First-principles data

KTa2Co2BiSb2 (P3m1); r²SCAN; G-modulus: 37 GPa; tensile modulus: 94 GPa